DFT results

We ran r2SCAN meta-GGA on tetragonal CdZnGeSe$_{4}$ (I-4, No. 82) and found that its static permittivity is 10.2.
We ran r2SCAN meta-GGA on tetragonal Na$_{2}$CdSnS$_{4}$ (I-4, No. 82) (under +3.38% shear between [110] and [001]) and found that its static permittivity is 7.3.
We ran r2SCAN meta-GGA on the yttrium scandium aluminum sulfide Y₂ScAlS₆ (No. 146) and found that its static permittivity is 18.2.
We ran DFT (PBEsol) on tetragonal Zr$_{2}$SiGeO$_{8}$ (I-4m2, No. 119) ((110)-plane biaxial strain: -1%) and found that its static permittivity is 13.8.
We ran DFT (PBEsol) on triclinic Sn$_{3}$Pb$_{5}$O$_{12}$ (P1, No. 1) ((001)-plane biaxial strain: +0.5%) (remark: doubtful) and found that its static permittivity is 27.7.
When monoclinic Rb$_{2}$NaLi$_{3}$H$_{6}$ (C2, No. 5) is calculated with r²SCAN+D3(BJ), the static permittivity is 9.3.
When rhombohedral LiLaSn$_{2}$O$_{6}$ (R3, No. 146) is calculated with r2SCAN meta-GGA, the static permittivity is 32.9.
When hexagonal barium bromide (P-62m, No. 189) is calculated with r2SCAN meta-GGA, the static permittivity is 11.7.